gaseous W(PH3), name: (phosphine)tungsten
functional: PBE0-D3(BJ)//ωB97X-D3(BJ)
remark: not checked against measurements; a ground state's spin is unsure; the neutral has a lower form
vertical electron affinity: 0.44 eV
adiabatic electron affinity (the anion is rearranged): 2.17 eV

H$_{3}$PO$_{4}$-assisted hydrolysis of the Si–N bond in the silicon nitride cluster model Si(NHSiH$_{3}$)$_{2}$(NH$_{2}$)-NH$_{2}$ in aqueous solution, 3 further explicit waters, etchant at 1 mol/L, associative path
functional: PBE0-D3(BJ)/SMD//B3LYP-D4
remark: this method missed its lab check
Gibbs energy of the third intermediate relative to the separated reactants (adduct, 25 °C): -17.8 kJ/mol
Gibbs energy of the fourth transition state relative to the separated reactants (H transfer, 25 °C): -25.5 kJ/mol
Gibbs energy of the fourth intermediate relative to the separated reactants (adduct, 25 °C): -35.0 kJ/mol
Gibbs energy of the fifth transition state relative to the separated reactants (Si-O breaks, 25 °C): -3.5 kJ/mol
Gibbs energy of the fifth intermediate relative to the separated reactants (adduct, 25 °C): -51.4 kJ/mol
Gibbs energy of the sixth transition state relative to the separated reactants (Si-N breaks, 25 °C): -18.9 kJ/mol

isolated slab with 12 metal-atom layers built from bulk ferroelectric Pca21 ZrO$_{2}$ in the (010) orientation, polar axis c, bare
functional: r²SCAN+rVV10
remark: the same calculation in HSE06 missed its lab check; the k-mesh can miss a band edge
ionisation energy (from the bulk band edge, mean of both faces): 7.54 eV

single-atom Hf on a free-standing graphene monolayer with a C divacancy, where it lands, in a periodic sheet of 70 atoms
functional: r²SCAN+rVV10
work function (on the atom's side): 3.65 eV

Si(001) 2×1 surface, H-terminated away from the reaction site, with one C atom immediately beneath the site, reaction Si2H6(g) → SiH3* + SiH3* (dissociative adsorption) at the two atoms of one dimer (bare Si and bare Si), 2.36 nm² cell
functional: r²SCAN+rVV10
length of the new Si-Si bond in the product (shorter of two): 2.34 Å
length of the new Si-Si bond in the product (longer of two): 2.35 Å

amorphous Al2O3 with 7.2 OH per nm², reaction MoCl5 → MoCl4* + Cl* at a full inhibitor layer of hexafluoroacetylacetone (enol) (bound by Hhfac + OH* → C5HO2F6* + H2O; 2.7 per nm²), 1.11 nm² cell
functional: HSE06-D3(BJ)//r²SCAN+rVV10
remark: not checked against measurements; a product has no bond to the surface, and might desorb; a surface atom is drawn up, over an unknown barrier; one patch of a glass that a learned potential made; other bonds change too; the slab has a lower form
reaction energy (from the separated reactants to the adsorbed products): -0.22 eV

amorphous ternary oxide containing indium and zinc in a mole ratio of 1 to 1, O atom (bonded to 2 In and 2 Zn; 2.79 Å from the defect) at an O vacancy holding two H (charge +2; as one H on metal and a hydroxyl; the missing O was bonded to 2 In and 1 Zn; nearest metals Zn at 1.9 Å, In at 2.0 Å, In at 2.3 Å, In at 3.2 Å and In at 3.4 Å)
functional: LAK on r²SCAN geometries
remark: such values missed their lab check; a learned potential made the glass; the sign means little, as η is near 1
quadrupole coupling C_Q of ¹⁷O: -2.43 MHz

the gas-phase dissociative ionization e⁻ + GeH2(vinyl) → GeH2⁺ (as loosely held pieces) + C2H3 + 2 e⁻
functional: CCSD(T)//ωB97X-D3(BJ)
remark: not checked against measurements
thermochemical threshold energy at 0 K: 11.44 eV

bare Mo(110), reaction Mo(PhEt)2 → C16H19Mo* + H* (by C-H scission; Mo(PhEt)2 = bis(ethylbenzene)molybdenum) at a full inhibitor layer of butanethiol (bound by BuSH → C4H9S* + ½ H2; 5.9 per nm²), less one molecule per cell,, 1.54 nm² cell
functional: r²SCAN+rVV10
remark: not checked against measurements; an unconfirmed saddle
activation barrier (from the adsorbed state): 1.85 eV

a-InGaZnO$_{4}$ (cooling rate 270 K/ps), O atom (bonded to 1 In, 1 Ga and 1 Zn; to 1 In, 1 Ga and 2 Zn without the defect; 3.36 Å from the defect) at interstitial H (charge -1; as a hydroxyl; nearest metals Ga at 2.5 Å, Zn at 2.6 Å, Zn at 2.7 Å, In at 2.7 Å and Zn at 2.8 Å)
functional: HSE06 on r²SCAN geometries
remark: such values missed their lab check; a learned potential made the glass; it may ionize in a larger cell; metals trap two of the electrons, and in HSE06 such forms are almost never as stable as charge +1; includes a lasting rearrangement of the glass
quadrupole coupling C_Q of ¹⁷O: 4.18 MHz

asymmetric 45° grain boundary (11 -2 -9 -8)/(-3 10 -7 -12) in hcp Ru
functional: r²SCAN
radius of the largest interstitial hole, to the nearest nucleus: 2.21 Å

amorphous In-Ga-Zn oxide (In:Ga:Zn = 1:2:1), mean spectrum of 8 random O atoms, defect-free, quenched sample 3, 1 eV broadening, energy scale calibrated to ZnO's measured peak
functional: r²SCAN with a full core hole
remark: not checked against measurements; a learned potential made the glass
peak cross-section of the O K-edge absorption (1st of 2 peaks): 1.06 Mb
peak cross-section of the O K-edge absorption (2nd of 2 peaks): 0.76 Mb

amorphous HfO$_{2}$ with 6.7 OH/nm², reaction O-[C3H9Si]* + Hf(NMe2)4 → O-Hf(NMe2)3* + [C3H9Si]NMe2 (Hf(NMe2)4 = tetrakis(dimethylamido)hafnium) at a full inhibitor layer of chlorotrimethylsilane (bound by SiMe3Cl + H* → SiC3H9* + HCl; 2.5 per nm²), less one molecule per cell,, 1.19 nm² cell
functional: r²SCAN+rVV10
remark: not checked against measurements; from a constrained structure, not a true saddle; one patch of a glass that a learned potential made; other bonds change too
transition-state energy (relative to the separated reactants): -0.21 eV
activation barrier (from the adsorbed state): 0.86 eV

cation-terminated In$_{0.5}$Ga$_{0.5}$As(001) capped with Al$_{2}$O$_{3}$, As atom (bonded to 2 Ga at 2.48 Å and 2 In at 2.62 to 2.63 Å; 7.9 Å into the In0.5Ga0.5As from the interface) in a stack
functional: PBEsol ΔSCF on HSE06 geometries
remark: atoms' shifts narrowly missed their lab check; one small model of the interface; the alloy is an ordered stand-in
core-level As 3d binding-energy shift (relative to the mean line inside the In0.5Ga0.5As): 0.01 eV
initial-state part of the As 3d shift (relative to the mean line inside the In0.5Ga0.5As): 0.01 eV
final-state (screening) part of the As 3d shift (relative to the mean line inside the In0.5Ga0.5As): 0.00 eV

Y$_{2}$Ni$_{3}$Si$_{5}$ (Ibam), r2SCAN structure, axes c < a < b
functional: r²SCAN
mean Fermi velocity: 5.51 ×10⁵ m/s

Si–Si bond scission in SiH(SiH$_{3}$)$_{2}$-SiH$_{3}$ (Si cluster model) by aqueous F⁻ in the presence of NH$_{4}$⁺, 3 further explicit waters, etchant at 1 mol/L, its parts already together, associative path
functional: ωB97M-V/C-PCM//B3LYP-D4
remark: this method missed its lab check; the change with temperature is unreliable
log10 of the Eyring rate per bond in s⁻¹ (80 °C, 1 mol/L of preassociated etchant): -6.1

amorphous In2O3, In atom (bonded to 5 O; 3.35 Å from the defect) at an O vacancy holding two H (charge 0; as two H on metals; the missing O was bonded to 4 In; nearest metals In at 2.0 Å, In at 2.1 Å, In at 2.9 Å, In at 3.2 Å and In at 3.6 Å)
functional: r²SCAN
remark: such values missed their lab check, which had only other elements; a learned potential made the glass; the structure isn't a minimum in HSE06
quadrupole coupling C_Q of ¹¹⁵In: 241 MHz
field-gradient asymmetry η: 0.42

gas-phase reaction GeCl4(AsH3) → GeCl4 + AsH3
functional: ωB97M-V//PBE0-D3(BJ)
remark: not checked against measurements; a ligand is only loosely held
bond dissociation enthalpy at 298 K: 3.9 kJ/mol
Gibbs energy of reaction at 298 K and 1 bar: -22 kJ/mol
Gibbs energy of reaction at 500 K and 1 bar: -44 kJ/mol
Gibbs energy of reaction at 700 K and 1 bar: -67 kJ/mol

amorphous In-Ga-Zn-O (In:Ga:Zn = 10:1:1), hydroxyl's O at interstitial H (charge +1)
functional: r²SCAN with half a core hole
remark: such values missed their lab check; a learned potential made the glass; some sites aren't minima in HSE06; some sites include a lasting rearrangement of the glass
shift of the onset of the O K-edge absorption (relative to the same atom without the defect, mean over the 4 sites where it's bonded to 2 In): 2.31 eV
shift of the onset of the O K-edge absorption (relative to the same atom without the defect, mean over the 4 sites where it's bonded to 2 In and 1 Zn): 2.29 eV
shift of the onset of the O K-edge absorption (relative to the same atom without the defect, mean over the 7 sites where it's bonded to 3 In): 2.12 eV
shift of the centroid of the O K-edge absorption (relative to the same atom without the defect, mean over 15 sites): 1.48 eV
shift of the centroid of the O K-edge absorption (relative to the same atom without the defect, lowest of 15 sites): 1.16 eV
shift of the centroid of the O K-edge absorption (relative to the same atom without the defect, highest of 15 sites): 1.91 eV

single H substituting for one O in amorphous Ga–Zn oxide of composition Ga:Zn = 2:1
functional: HISS
remark: a learned potential made the glass; not checked against measurements
standard deviation over sites of the lowest single-hop barrier (charge +1, from H on metal to a hydroxyl): 0.37 eV
standard deviation over sites of the lowest single-hop barrier (charge +1, H moves among the metals): 0.70 eV

clean (100) surface of TiN, reaction PhPO3H2 → C6H6O3P* + H* (by O-H scission, with the H going to the surface's N; PhPO3H2 = phenylphosphonic acid), 1.16 nm² cell
functional: RPBE//r²SCAN+rVV10
remark: not checked against measurements
reaction energy (from the separated reactants to the adsorbed products): -0.71 eV

R-type 2L-WSe$_{2}$ in a sliding-induced stacking transition from AbA BcB to AbA CaC, at -2% biaxial strain, sites lettered from the bottom, anions in capitals
functional: optB86b-vdW
remark: not checked against measurements; sensitive to the choice of valence shells
energy of a shear domain wall (Frenkel-Kontorova model): 0.966 eV/nm
energy of a tensile domain wall (Frenkel-Kontorova model): 1.506 eV/nm
width of a tensile domain wall (Frenkel-Kontorova model): 7.09 nm

monoclinic (P21/c) Hf0.5Zr0.5O2 with Al on 3.12% of the cation sites, Ga on 3.12% of the cation sites and compensating vacancies on 1.56% of the O sites, stress-free, one quasi-random Hf15Zr15AlGaO63 cell
functional: r²SCAN+rVV10
remark: not checked against measurements
theoretical band gap (counting any defect levels): 4.2 eV

Si(100) (2×1) dimer surface, one OH and one H per dimer, OH on the same-side atom of successive dimers, reaction O-H* + O-AlCl2* → (O)2AlCl* + HCl (later ligand exchange; following O-H* + AlCl3 → O-AlCl2* + HCl; the grafted Al is bonded to one O and one OH of the surface), 1.18 nm² cell
functional: ωB97M-V//r²SCAN+rVV10
remark: r2SCAN+rVV10 missed its lab check on barriers
activation barrier: 1.13 eV
reverse barrier (from the adsorbed products): 0.07 eV
overall barrier (largest rise from any state to a later one, desorption included): 1.58 eV

amorphous Si$_{2}$N$_{2}$O slab bearing 1.7 NH$_{2}$, 3.4 OH and 3.4 NH per square nanometer of surface, band of the Si-O stretch of OH bonded to Si (the lower in wavenumber of 2 such; 2 modes per cell), 1.2 nm² cell
functional: GGA-PBEsol
remark: one small patch, and a learned potential made the glass
mean length of the stretching bonds: 1.641 Å

1T'-molybdenum ditelluride, r2SCAN structure, axes b < a < c
functional: r²SCAN with spin–orbit coupling + Boltzmann transport with a constant relaxation time
remark: the same calculation in r2SCAN missed its lab check on Hall coefficients for a constant mean free path; without dispersion, so weakly bound layers or chains may lie too far apart; its Fermi surface is small, so slight doping could change this greatly; so anisotropic that a polycrystal's value can lie far from the mean
ordinary weak-field Hall coefficient at 295 K (negative if electron-like) (averaged over directions): -114 ×10⁻¹⁰ m³/C

Sn in place of one Si atom in the top plane of the Si-terminated MnP-type RhSi(011) surface, axes b < a < c
functional: r²SCAN+rVV10 on rescaled rev-vdW-DF2 geometries
remark: the same calculation in rev-vdW-DF2 missed its lab check on pure metals
substitution energy (Sn taken from solid α-Sn, Si returned to solid Si): 0.27 eV
segregation energy (from the like site 4.2 Å deep, negative if this site is favored): -1.39 eV

β-silicon nitride (P6$_{3}$/m), Fe$_{\mathrm{i}}$ center, net spin 4 μB at charge +2 and 3 μB at charge +1
functional: HISS
remark: such values missed their lab check
vertical emission energy if radiative (electron capture at charge +2): 4.11 eV
vertical photoionization energy (electron release from charge +1): 5.38 eV
vertical emission energy if radiative (hole capture at charge +1): 1.24 eV
vertical photoionization energy (hole release from charge +2): 2.52 eV

missing O atom near the interface of amorphous SiO$_{2}$ with amorphous InGaZnO$_{4}$, 0.7 Å into the amorphous InGaZnO4 from interface 2
functional: HSE
remark: one site in one model; one charge is only metastable; the glass itself may hold the carrier; a lower structure may be missing; this method missed its lab check
transition level above valence band of amorphous InGaZnO4 (+2/+1): 3.46 eV
transition level above valence band of amorphous InGaZnO4 (+2/0): 3.21 eV

wurtzite gallium(III) nitride (P6$_{3}$mc), V$_{\mathrm{Ga}}$–Sc$_{\mathrm{Ga}}$ center, in the lowest form on its migration path
functional: GGA-PBEsol
remark: a rival form or path lies close; not checked against measurements
relaxation volume (charge -3, Fermi level at the valence band top): 8.4 Å³
relaxation volume (charge -3, Fermi level at the conduction band bottom): -8.4 Å³

isolated neutral Cr–W atom pair, lowest electronic state found, relative to the separate atoms
functional: scalar-relativistic LDA
remark: not checked against measurements; lacks spin-orbit coupling, which matters here
interaction energy (1 Å apart): 116.2 eV
interaction energy (1.1 Å apart): 64.98 eV
interaction energy (1.2 Å apart): 34.45 eV
interaction energy (1.3 Å apart): 16.25 eV
interaction energy (1.4 Å apart): 5.679 eV
interaction energy (1.5 Å apart): -0.186 eV

W-doped InGaZnO$_{4}$ (R3m, 11.1% of Ga sites substituted, 1.4×10²¹ cm⁻³), crystal with Ga and Zn in separate layers, periodic array of neutral dopants, at the undoped r2SCAN lattice, site symmetry m, no spin-orbit coupling
functional: HSE06 on r²SCAN geometries
remark: not checked against measurements; another form is close in energy, and other methods may prefer it
band velocity relative to the undoped band's (corrected for the array's band folding, at the Fermi surface): 1
spectral weight kept by the unfolded band (at the Fermi surface): 96 %
share of the band on W (at the Fermi surface): 2.4 %
share of the band on the replaced atom before doping (at the Fermi surface): 1.8 %